{"compound": "B-Ta2O5", "space_group": "C2/c", "method": "DFT (PBEsol)", "hole mass (harmonic mean over directions) [m_e]": 3.867}
{"compound": "monoclinic In₂Ga₃Al₃N₈", "space_group": "Cm, No. 8", "system": "+1.5% uniaxial strain along [001], other dimensions held", "method": "DFT (PBE)", "remark": "doubtful: the differences between the cells may be largely numerical noise or rounding", "hole mass (harmonic mean over directions) [m_e]": 0.505}
{"compound": "monoclinic Sn₂Ge₂SeTe₃", "space_group": "Cm, No. 8", "system": "-2% uniaxial strain along [001]", "method": "DFT (PBEsol)", "remark": "doubtful: the gap is so narrow that the bands may be inverted", "hole mass (harmonic mean over directions) [m_e]": 0.263}
{"compound": "TiO2-II", "space_group": "Pbcn", "method": "DFT-LDA", "hole mass (harmonic mean over directions) [m_e]": 1.435, "observed": "TiO2 (anatase, I41/amd): hole mass 0.8 m_e (298 K)"}
{"compound": "monoclinic ordered Si₁.₅Ge₁.₅N₄", "space_group": "Pm, No. 6", "method": "r2SCAN meta-GGA", "hole mass (harmonic mean over directions) [m_e]": 1.287}
{"compound": "orthorhombic YScAlN₃", "space_group": "Imm2, No. 44", "system": "at 8 GPa", "method": "SCAN", "hole mass (harmonic mean over directions) [m_e]": 0.433}
{"compound": "Mg3ZnO4", "space_group": "P3m1", "method": "r2SCAN meta-GGA", "hole mass (harmonic mean over directions) [m_e]": 1.084}
{"compound": "monoclinic Se₃Cl₂", "space_group": "P2₁/c, No. 14", "system": "-1.2% uniaxial strain along [100]", "method": "r2SCAN+D3(BJ)", "remark": "doubtful", "hole mass (harmonic mean over directions) [m_e]": 2.285}